DFT results

Calculations on GeHf2Nb3Si2V (Amm2) with r2SCAN meta-GGA yield a mean distance from V to its 12 nearest neighbours of 2.869 Å.